Computed values

gaseous Zr(NH2)3(NMe2), name: triamido(dimethylamido)zirconium | ωB97M-V without VV10//ωB97X-D3(BJ) | magnitude of the dipole moment 0.39 D
non-crystalline In–Ga–Zn oxide with [In]:[Ga]:[Zn] = 2:1:2, O atom (bonded to 1 In and 2 Zn; to 1 In, 1 Ga and 2 Zn without the defect; 3.90 Å from the defect) at an O vacancy (charge +2; the missing O was bonded to 2 In and 1 Zn; nearest metals In at 2.1 Å, In at 2.4 Å, Zn at 2.7 Å, Ga at 3.1 Å and Zn at 3.4 Å) | r2SCAN (remark: such values missed their lab check; a learned potential made the glass) | nuclear quadrupole coupling constant C_Q of ¹⁷O 3.18 MHz | ηQ 0.61
indium phosphide InP, substitutional O impurity at the P site (OP), in the q = +1 charge state | PBEsol | oxygen–indium distance for the 4 closest indium neighbors 2.36 Å | harmonic oxygen–indium stretch constant for the 4 closest indium atoms 1.1 eV/Å²
Gd/F co-substituted polar orthorhombic Hf0.5Zr0.5O2, Gd at 3.12% of the cation sublattice and F at 1.56% of the anion sublattice, stress-free, single Zr16Hf15GdO63F special quasirandom structure, collective polarization reversal through the Pbcm intermediate with oxygen crossing the cation planes | HSE06 on r2SCAN+rVV10 geometries (remark: not checked against measurements) | polarization reversal barrier 175.7 meV per formula unit
non-crystalline In–Ga–Zn oxide with [In]:[Ga]:[Zn] = 1:1:2, Zn atom (bonded to 4 O at 1.93 to 2.05 Å), melt-quench model no. 3, without defects | LAK on r2SCAN geometries (remark: such values missed their lab check; a learned potential made the glass) | ⁶⁷Zn quadrupolar coupling constant C_Q 22.0 MHz
Cu diffusion along the (21-31) twin boundary in hcp Ru | PBEsol (remark: the same calculation in r2SCAN missed its lab check) | diffusion activation energy along [-12-1-3], including any defect formation 2.59 eV | activation energy including any defect formation (in the plane, perpendicular to [-12-1-3]) 3.14 eV | activation energy difference relative to bulk diffusion, along the easiest direction -2.43 eV | minimum Qgb plus segregation energy, relative to lattice diffusion -3.17 eV
InGaZnO4 with an amorphous structure, O atom (bonded to 1 In, 1 Ga and 2 Zn; 3.16 Å from the defect) at an O vacancy holding one H (charge -1; as H on metal; the missing O was bonded to 1 Ga and 2 Zn; nearest metals Ga at 1.8 Å, Zn at 2.1 Å, In at 2.5 Å, Zn at 3.0 Å and Zn at 3.4 Å) | r2SCAN (remark: not checked against measurements; a learned potential made the glass; metals trap two of the electrons, and in HSE06 such forms are almost never as stable as charge +1; includes a lasting rearrangement of the glass; without the cell's charged background, about 0.2 eV higher per unit of positive charge; with the core hole its sign may differ) | initial-state O 1s core-level binding energy shift relative to the O average in the defect-free film 0.68 eV | initial-state chemical shift of the O 1s XPS binding energy from the same atom's defect-free value 0.49 eV
Ir(PF3)2 + Cl⁺ + 2e⁻ channel in the electron ionization of gas-phase IrCl(PF3)2 | ωB97M-V//ωB97X-D3(BJ) (remark: not checked against measurements) | thermochemical onset at 0 K 17.41 eV
Sn(acac)2 on the hydroxylated α-Al2O3(0001) surface with 15.3 bridging OH per square nanometre, adsorbed as the whole molecule, 0.73 per square nanometre | r2SCAN+rVV10 | shortest adsorbate–surface Sn–O distance 2.58 Å | shortest O-H···O hydrogen bond length, from surface H to acceptor O 1.89 Å | largest adsorption-induced change in Sn-O bond length 0.076 Å | largest adsorption-induced change in C-O bond length 0.011 Å
amorphous Ga-Zn-O with Ga:Zn = 1:1, Ga atom (bonded to 4 O; 3.31 Å from the defect) at an O vacancy (charge +2; the missing O was bonded to 1 Ga and 3 Zn; nearest metals Zn at 2.0 Å, Zn at 2.3 Å, Zn at 2.5 Å, Ga at 3.2 Å and Ga at 3.2 Å) | r2SCAN (remark: such values missed their lab check; a learned potential made the glass; includes a lasting rearrangement of the glass) | C_Q(⁷¹Ga) -27.9 MHz | ηQ 0.44
wurtzite-type GaN with boron substituted on 16.7% of the cation sites, zero stress, one Ga40B8N48 SQS supercell, best unconstrained minimum-energy path found for switching 48 f.u. | HSE06 on r2SCAN+rVV10 geometries (remark: not checked against measurements) | polarization reversal barrier 102.8 meV per formula unit
self-trapped holes (a peroxide at charge +2) in amorphous In-Ga-Zn oxide (In:Ga:Zn = 1:4:1), on atoms within a few Å of an O site at the top of the valence band, originally bonded to Ga at 1.82 Å, Zn at 2.00 Å, In at 2.12 Å | HISS (remark: a learned potential made the glass; not checked against measurements, and a related check on crystals missed; a single hole may be bound too weakly; one site in one model) | (2+/+) charge transition level below the CBM 2.74 eV | (+/0) charge transition level below the CBM 2.95 eV | (2+/+) charge transition level above the VBM 1.01 eV | (+/0) charge transition level above the VBM 0.80 eV
(001)-oriented polar orthorhombic Hf0.5Zr0.5O2 (space group Pca2_1) between short-circuited (110)-oriented tungsten electrodes, 8 cation planes thick, ordered alloy, bcc W strained to fit the film, abrupt single-domain model, polarization counted from cubic fluorite, with 1/2 N added for each outermost cation at its top interface, polarized away from the top interface, planes counted from the interface that the polarization points away from | r2SCAN+rVV10 (remark: not checked against measurements) | plane-resolved DOS at E = EF in cation plane no. 1 0.065 per eV per cation | plane-resolved DOS at E = EF in cation plane no. 2 0.0042 per eV per cation | plane-resolved DOS at E = EF in cation plane no. 3 0.00018 per eV per cation | plane-resolved DOS at E = EF in cation plane no. 4 1.9e-05 per eV per cation | plane-resolved DOS at E = EF in cation plane no. 5 4.5e-05 per eV per cation | plane-resolved DOS at E = EF in cation plane no. 6 0.00055 per eV per cation
initially bare NiAl(110), after adsorbing 26.0 H per nm², removal of one surface atom as Ni(g), 0.92 nm² cell | r2SCAN+rVV10 (remark: not checked against measurements; a rebuilt layer, which a real surface needn't reach; an upper bound) | ΔE_rem (minimum over sites found, any ligands supplied by the surface) 5.57 eV
electron-attachment-induced fragmentation of vapor-phase RhOI2 into RhOI⁻ and neutral I | r2SCAN-D4//ωB97X-D3(BJ) (remark: not checked against measurements) | thermochemical onset at 0 K -0.45 eV
amorphous SiO2 with a methylated surface, used as a model of SiOCH, having 2.8 Si-CH3 and 1.4 OH per square nanometer, reaction [C4H12NSi]* + Ru(C6H6)(chd) → [C4H12NSi]Ru(C6H6)* + chd (Ru(C6H6)(chd) = (benzene)(1,3-cyclohexadiene)ruthenium) at a full inhibitor layer of bis(dimethylamino)dimethylsilane (bound by SiMe2(NMe2)2 + H* → SiC4H12N* + C2H7N; 0.7 per nm²), cell footprint 1.45 nm² | optB88-vdW//r2SCAN+rVV10 (remark: not checked against measurements; from a constrained structure, not a true saddle; one patch of a glass that a learned potential made; the products lie above the transition state; the slab may have a lower form) | energy of the transition state with respect to the separated reactants 1.45 eV
monoclinic ZrO2 (space group P21/c), Mo on Zr's site, charge +2, atom: O with 1 Mo at 1.83 Å and 2 Zr at 2.25 to 2.31 Å, 1.8 Å from the defect | PBEsol ΔSCF on r2SCAN geometries (remark: such values missed their lab check) | O 1s core-level shift relative to the same site in the perfect crystal 1.28 eV | O 1s binding energy minus its site-averaged value in the defect-free lattice 1.05 eV
TaF3 adspecies on the Si termination of TaSi2(10-12) | r2SCAN+rVV10//rev-vdW-DF2 (remark: the same calculation in rev-vdW-DF2 missed its lab check; some starts fell apart, so it may be short-lived) | energy of adsorption (negative = exothermic) -3.44 eV | energy of formation from Ta(s), HF(g) and H2(g) -4.12 eV
the reaction SiCl2F* → SiCl2* + F* on Ni-terminated δ-Ni2Si(100) (axes b < a < c) | rev-vdW-DF2 (remark: this method missed its lab check) | forward activation barrier from the adsorbed reactant 1.10 eV
non-crystalline In–Ga–Zn oxide with [In]:[Ga]:[Zn] = 2:2:1, O atom (bonded to 1 In and 2 Ga at 1.83 to 2.06 Å), melt-quench model no. 4, without defects | r2SCAN with semicore states (remark: such values missed their lab check; a learned potential made the glass) | nuclear quadrupole coupling constant C_Q of ¹⁷O 5.42 MHz
isolated system of one neutral phosphorus atom and one neutral iodine atom, lowest-lying state found, measured from the free-atom dissociation limit | scalar-relativistic ωB97M-V (remark: not checked against measurements) | interaction energy at a separation of 0.6 Å 874.7 eV | interaction energy at a separation of 0.7 Å 530.0 eV | interaction energy at a separation of 0.8 Å 329.3 eV | interaction energy at a separation of 0.9 Å 214.0 eV | interaction energy at a separation of 1 Å 144.3 eV | interaction energy at a separation of 1.1 Å 99.19 eV
the gas-phase dissociation HfF(OH)2 → Hf(OH)2 + F | ωB97M-V//ωB97X-D3(BJ) (remark: not checked against measurements) | BDE at 0 K 6.57 eV
isolated system of one neutral scandium atom and one neutral lead atom, in the lowest electronic state located | scalar-relativistic r2SCAN | energy difference ΔE between the second-lowest and lowest electronic configurations found at a separation of 2.4 Å 0.13 eV | energy difference ΔE between the second-lowest and lowest electronic configurations found at a separation of 2.6 Å 0.02 eV
indium arsenide InAs, interstitial Mo atom (Mo_i), μi = μi(pure element) for every species | rev-vdW-DF2 with HSE06 band edges (remark: a lower state may be missing; not checked against measurements) | midgap formation energy 3.30 eV | favoured charge state with the Fermi energy at the middle of the band gap 3 e